We ran r²SCAN on an excess chlorine atom in a-TaC (mean over cells, most stable site half filled in equilibrium with ideal Cl2 gas) (remark: not checked against measurements; the glass itself settled at a site, which makes this unsure; a cell of the glass isn't fully settled; a most stable site has a host atom moved to another place, and a lower one may have been missed; a site's energy may be too low, if the glass itself settled; a learned potential made the glass) and found that its log10 of the gas pressure in bar (25 °C) is -10.8, its log10 of the gas pressure in bar (100 °C) is -6.8 and its log10 of the gas pressure in bar (400 °C) is 0.2. We ran r²SCAN on a free-standing [10-10] nanowire (d = 0.48 nm) of Re (rhenium) (P63/mmc) (6 atoms per repeat) (remark: this method missed its lab check on elements' work functions; magnetic here, unlike the bulk, perhaps spuriously) and found that its work function is 4.23 eV. We ran HSE on a phosphorus vacancy defect neighboring the hydrogen interstitial in 3C-gallium monophosphide (charge +1, spin 1/2, about Cs symmetry, nucleus: Ga with 1 H at 1.60 Å and 3 P at 2.35 to 2.36 Å, 3.91 Å from the atom with the most spin) (remark: this charge is never the stable one) and found that its net spin on the atom (in its Voronoi cell) is 0.035 electrons, its net s spin on the atom (in its PAW sphere) is 0.027 electrons, its net p spin on the atom (in its PAW sphere) is 0.040 electrons and its net d spin on the atom (in its PAW sphere) is 0.003 electrons. When Se on Si's site next to interstitial O in diamond cubic Si (Fd-3m) (charge +1, spin 1/2, about Cs symmetry) is calculated with HSE (remark: probably depends on the cell's size), the net spin on all the O atoms is 0.01 electrons, the net spin on all the Se atoms is 0.03 electrons and the net spin on all the Si atoms is 0.96 electrons. When an iridium atom occupying a boron lattice site in TiB2 (titanium diboride) (P6/mmm) (rich limits set by the pure elements or spontaneous vacancies, ignoring other compounds) is calculated with RPBE on r2SCAN geometries (remark: not checked against measurements; may not be converged with the cell's size), the solution energy (Ti-rich, Ir from bulk Ir) is 4.52 eV and the solution energy (B-rich, Ir from bulk Ir) is 6.07 eV. When a C atom (bonded to 3 H and O) of intact adsorbed MeOH on bare α-Al2O3(1-102) (coverage 0.82 per nm²) is calculated with PBEsol ΔSCF on r2SCAN+rVV10 geometries, the core-level C 1s binding energy (from the vacuum level of the adsorbate-free surface, calibrated to one measured line) is 291.97 eV. When an O atom (neighbours In at 2.05 Å (which has 5 O), In at 2.06 Å (5 O), In at 2.16 Å (6 O); 2.6 Å from the defect) at an O vacancy (charge +2; the missing O was bonded to 4 In; nearest metals In at 2.3 Å, In at 2.4 Å, In at 2.5 Å, In at 2.8 Å and In at 3.0 Å) in amorphous indium-gallium oxide (2:1 In:Ga) (1 eV broadening, energy scale calibrated to ZnO's measured peak) is calculated with r2SCAN with a full core hole (remark: not checked against measurements; a learned potential made the glass), the peak cross-section of the O K-edge absorption (1st of 4 peaks) is 0.96 Mb, the peak cross-section of the O K-edge absorption (2nd of 4 peaks) is 0.58 Mb, the peak cross-section of the O K-edge absorption (3rd of 4 peaks) is 0.62 Mb and the peak cross-section of the O K-edge absorption (4th of 4 peaks) is 0.42 Mb. We ran r²SCAN on ZnSe (zinc monoselenide) (F-43m) (in tension along [110], other stresses relaxed) and found that its strain energy (at 30% tensile strain) is 268.7 meV/atom, its strain energy (at 32.5% tensile strain) is 295.6 meV/atom and its strain energy (at 35% tensile strain) is 321.3 meV/atom. We ran harmonic transition-state theory on RPBE//rev-vdW-DF2 on the reaction Ru(acac)2(CO)2* + O* → Ru(acac)2(CO)* + CO2* on Ru(10-15) (acac: acetylacetonate) (remark: a lower path, on which other bonds change too, may exist; the barrier may be far too high, as the path may not begin at the reactant's lowest pose; only an estimate, as no saddle converged) and found that its log10 of the forward rate constant in s⁻¹ (200 °C, per site at unit coverages) is -10.6, its log10 of the forward rate constant in s⁻¹ (300 °C, per site at unit coverages) is -6.5, its log10 of the forward rate constant in s⁻¹ (400 °C, per site at unit coverages) is -3.7 and its log10 of the backward rate constant in s⁻¹ (300 °C, per site at unit coverages) is -14.3. We ran HISS on an extra oxygen atom in an interstitial position near the SiO2/SiC(11-20) boundary (4H polytype) (0.4 Å into the amorphous SiO2 from interface 2, bonded to 1 C + 2 Si at charge 0, bonded to 2 Si at charge -2) (remark: one site in one model; its rebonding leaves an atom further out short of a bond; its depth differs with its charge; the same calculation in HSE06 missed its lab check) and found that its effective correlation energy U (charge -1) is 0.43 eV. When an ordered monolayer of the silanetriol C8H20O3Si (O-H* + R-Si(OH)3 → O-Si(OH)2R* + H2O, R = octyl) on ZrO2(-111) (monoclinic), hydroxylated, 4.5 bridging OH·nm⁻² (4.51 molecules per nm², 2 per cell) is calculated with optB88-vdW on rev-vdW-DF2 geometries (remark: this kind of calculation missed its lab check; such changes were mostly too negative; the silanes aren't cross-linked; includes a rearrangement of the surface), the change in work function on coating (the step in the vacuum level, with no band bending) is 0.01 eV. We ran LDA on a 5-layer stack of InSe in AbbA BccB CaaC AbbA CaaC stacking (sites lettered from the bottom, anions in capitals) (remark: not checked against measurements) and found that its spacing between the facing atomic planes of layers 1 and 2 (from the bottom) is 2.869 Å, its spacing between the facing atomic planes of layers 2 and 3 (from the bottom) is 2.870 Å, its spacing between the facing atomic planes of layers 3 and 4 (from the bottom) is 2.870 Å and its spacing between the facing atomic planes of layers 4 and 5 (from the bottom) is 2.870 Å. We ran RPBE on r2SCAN geometries on the cobalt interstitial in ZrSi2 (zirconium disilicide) (Cmcm) (remark: not checked against measurements) and found that its solution energy (against bulk Co) is -1.24 eV. We ran LDA on anion-substituted wurtzite Al0.75Sc0.25N with 4.17 C and 4.17 O atoms per 100 anion sites (stress-free, one quasi-random Al36Sc12C2N44O2 cell, uniform polarization reversal through the layered hexagonal structure) (remark: not checked against measurements) and found that its switching barrier is 76.1 meV per formula unit, its energy of the reversed state relative to the start, with the dopants left in place is 3.6 meV per formula unit and its spontaneous polarization (half the charge switched along c) is 108.7 μC/cm². When an N atom (bonded to 3 C, and to Ge of the surface) of intact adsorbed NMe3 on bare (100)-oriented germanium surface with asymmetric dimers in a primitive (2×2) pattern (coverage 0.78 per nm²) is calculated with HSE06 ΔSCF on r2SCAN+rVV10 geometries (remark: not checked against measurements), the core-level N 1s binding-energy shift (relative to N bonded to 3 C in gaseous NMe3) is 0.85 eV. When the reactant complex of the gas-phase protolysis Hf(OH)I3 + H2O → Hf(OH)2I2 + HI (singlet) is calculated with ωB97X-D3(BJ), the entropy at 298 K and 1 bar relative to the separated reactants is -133.2 J/(mol K) and the total Hirshfeld charge on the first reactant's atoms is -0.19 e. We ran LAK on r2SCAN geometries on 3C-SiC:Pb (F-43m, [Pb] = 3.0×10²¹ cm⁻³, 6.25% of C sites) (periodic array of neutral dopants, at the undoped r2SCAN lattice, no spin-orbit coupling) (remark: not checked against measurements; the doped cell is a semimetal; the valence band edge is ill-defined) and found that its shift on doping of the lowest level into which the valence band edge splits is -0.613 eV, its spectral weight of the lowest level into which the valence band edge splits is 61 %, its shift on doping of the second-lowest level into which the valence band edge splits is 1.487 eV and its spectral weight of the second-lowest level into which the valence band edge splits is 31 %. When an iron atom occupying an indium lattice site in InAlP2 (P-4m2) (with the pure elements as reservoirs) is calculated with r2SCAN with HSE06 band edges (remark: not checked against measurements), the formation energy with Fermi level in mid gap is 1.30 eV and the most stable charge with Fermi level in mid gap is -1 e. When an Rh atom inserted into amorphous Zr2Al2O7 (charge 0, mean over cells' lowest sites) is calculated with PBEsol on r2SCAN geometries (remark: not checked against measurements; a learned potential made the glass), the solution energy (against bulk Rh) is 3.13 eV and the solution energy (against a free Rh atom) is -3.54 eV. We ran harmonic transition-state theory on r2SCAN+rVV10//rev-vdW-DF2 on the reaction Si2H6* → SiH3SiH2* + H* on Si-terminated PtSi(011) (axes b < a < c) precovered with 3.8 CH3 per nm² (1.58 nm² cell) (remark: the same calculation in rev-vdW-DF2 missed its lab check on clean surfaces' barriers) and found that its log10 of the forward rate constant in s⁻¹ (200 °C) is 10.0, its log10 of the forward rate constant in s⁻¹ (300 °C) is 10.3, its log10 of the forward rate constant in s⁻¹ (400 °C) is 10.5 and its log10 of the backward rate constant in s⁻¹ (300 °C, per site at unit coverages) is -2.4. When the reaction Al(CH3)(Cp)* → Al(Cp)* + CH3* on Al-terminated D023-ZrAl3(110) is calculated with harmonic transition-state theory on optB88-vdW//rev-vdW-DF2 (remark: the same calculation in rev-vdW-DF2 missed its lab check on barriers), the log10 of the forward rate constant in s⁻¹ (200 °C) is 11.9, the log10 of the forward rate constant in s⁻¹ (300 °C) is 12.0, the log10 of the forward rate constant in s⁻¹ (400 °C) is 12.1 and the log10 of the backward rate constant in s⁻¹ (300 °C, per site at unit coverages) is 11.0. We ran B3LYP-D4/C-PCM on the second intermediate in the aqueous cleavage of the B-N bond of B(OH)2-NHBH2 (a cluster model of boron nitride) by water (3 further explicit waters, in pure water, associative path; at this point: adduct) and found that its B-N distance (bond to the leaving group) is 1.750 Å. We ran optB88-vdW on rev-vdW-DF2 geometries on an ordered monolayer of the thiol C6HF5S (R-SH → RS* + ½ H2, R = pentafluorophenyl) on pristine Ir(111) (remark: this kind of calculation missed its lab check; at one density or more, a ring has leant over, and binds through its carbons) and found that its packing density with the lowest energy per molecule (out of 2.62, 3.14 and 3.93) is 2.62 molecules/nm². We ran r²SCAN on a Ga atom (bonded to 4 O; 3.82 Å from the defect) at an O vacancy (charge 0; the missing O was bonded to 2 Ga and 1 Zn; nearest metals Ga at 1.2 Å, Ga at 1.6 Å, Zn at 2.1 Å, Zn at 2.8 Å and Ga at 3.2 Å) in amorphous Ga-Zn oxide (Ga:Zn = 1:1) (remark: not checked against measurements; a learned potential made the glass; with the core hole its sign may differ) and found that its initial-state Ga 1s binding-energy shift (relative to its element's mean in the defect-free film) is -0.20 eV and its initial-state Ga 1s binding-energy shift (relative to the same atom without the defect) is 0.06 eV. When an O atom (bonded to 3 Ga at 1.81 to 2.09 Å) in amorphous form of Ga2O3 (defect-free, quenched sample 8) is calculated with r²SCAN (remark: such values missed their lab check; a learned potential made the glass), the quadrupole coupling C_Q of ¹⁷O is -5.49 MHz and the field-gradient asymmetry η is 0.60. When a shorted capacitor of polar (Pca21) ZrO2 (111) between Co(0001) electrodes (6 cation planes thick, hcp Co strained to fit the film, abrupt single-domain model, polarization counted from cubic fluorite) is calculated with LDA on r2SCAN+rVV10 geometries (remark: the same calculation in r2SCAN+rVV10 missed its lab check; an electrode reconstructed; includes any change in the interface's bonding), the change in the electron barrier on polarization switching (pointing away from the electrode minus toward it) is -0.02 eV. When a C atom (in C8H20N2Si; bonded to 3 H and C; 3.1 Å above the adsorbate-free surface's top heavy atom; one of 2 alike) of reacted SiH2(NEt2)2 (split into C8H21N2Si (on Mo) and H (on Mo)) on pristine Mo(110) (coverage 0.65 per nm²) is calculated with r2SCAN+rVV10 (remark: other products may be lower), the shortest bond length C-H is 1.09 Å, the longest bond length C-H is 1.11 Å and the bond length C-C is 1.52 Å. We ran r2SCAN+rVV10 on a gain peak (mostly the N-H stretch of hydrogen-bonded NH bonded to two Si) in the infrared difference spectrum (after less before, reacting groups only, field normal to the surface, 20 cm-1 line width) of the step N-H* + SiMe3Cl → N-SiMe3* + HCl on β-Si3N4(0001) with 6.0 NH2 and 6.0 NH per nm² (1.5 nm² cell) (remark: such values missed their lab check in r2SCAN+rVV10; the product may have lower forms) and found that its harmonic wavenumber is 3272 cm-1. When the [Mn(SO4)2(H2O)4]²⁻ dianion in the aqueous phase (octahedral, sextet, ligand bound by 2 sulfuryl O; ligand, in any protonation state: sulfate) is calculated with ωB97M-V/SMD//B3LYP-D4 with no outer waters, the HOMO energy is -8.920 eV, the LUMO energy (may be a diffuse state) is 0.696 eV, the continuum solvation energy is -856.0 kJ/mol and the dipole moment (about the center of mass) is 18.61 D. When Ti(CH3CH(CH2)O)(CH3CH(CH3)O)3 adsorbed on Si/Ti-terminated C54-TiSi2(131) (axes a < b < c) is calculated with r2SCAN+rVV10//rev-vdW-DF2 (remark: the same calculation in rev-vdW-DF2 missed its lab check), the formation energy (against Ti(s), CH4(g), H2O(g) and H2(g)) is 1.47 eV. When a surface Ti atom (bonded to 5 O, and to Si of the adsorbate; 1.2 Å below the adsorbate-free surface's top heavy atom) beside the adsorbed product of the step Si2Cl6 → SiCl3* + SiCl3* (SiCl3 = trichlorosilyl) on bare rutile-phase TiO2 (110) substrate (coverage 0.87 per nm²) is calculated with HSE06 ΔSCF on r2SCAN+rVV10 geometries (remark: its lab check passed, but had no case like this; the product may have lower forms; less sure for a transition metal in a compound), the core-level Ti 2p3/2 binding-energy shift (relative to the substrate's own line) is -0.73 eV. We ran ωB97M-V/SMD//B3LYP-D4 on the third transition state for cleavage of the Si–Ge bond in the SiGe cluster model SiF3-Ge(SiH3)3 by OH⁻ in aqueous solution (3 further explicit waters, etchant at 1 mol/L, associative path; at this point: Si-O forms) and found that its intrinsic atomic orbital charge on the central Si is 2.09 e, its intrinsic atomic orbital charge on the leaving Ge is -0.61 e and its Si-O Wiberg bond order (forming bond) is 0.08.